Calculated properties

| Compound | Symmetry | Method | Remark | vt (polycrystal) [km s⁻¹] | θD^el [K] | expt. |
|---|---|---|---|---|---|---|
| Al3NP2 | I-4m2 | PW91 | - | 4.676 | 601.6 | - |
| ordered Sn₀.₇₅Si₀.₂₅O₂ | Immm | PBEsol | - | 3.757 | 561.1 | - |
| ordered ZrSe₀.₅S₀.₅ | Imm2 | GFN1-xTB (tight binding) | - | 2.355 | 282.9 | - |
| rock-salt CdTe | - | PBEsol | - | 1.718 | 191.2 | CdTe (sphalerite, F-43m): Debye temperature = 163 K (0 K); CdTe (zincblende, F-43m): transverse speed of sound = 1.7 km/s (300 K) |
| Ga4PAs2Sb | Pmm2 | PBEsol | - | 2.821 | 326.1 | - |
| CuAu-I Ga₀.₅Al₀.₅As | - | r2SCAN+rVV10 | - | 3.188 | 372.6 | - |
| wurtzite GaAs | P6₃mc | PBEsol | - | 2.841 | 331.7 | GaAs (F-43m): transverse speed of sound = 3.35 km/s (300 K), Debye temperature = 356 K (210 K, calorimetric) |
| intermetallic CoAg | Fdd2 | EAM (force field) | - | 2.096 | 289.8 | - |
| HgF2 | Fm-3m | PBEsol | doubtful | 1.238 | 173.3 | - |
| ordered Ge₀.₂Si₀.₈C | I4̄ | PBEsol | - | 6.851 | 1021 | - |
| intermetallic Ru₃Cu | Pmm2 | PBEsol | - | 3.203 | 454.5 | - |
| ordered AlAs₀.₅Sb₀.₅ | P3m1 | r2SCAN+D3(BJ)-ATM | - | 3.056 | 342.3 | - |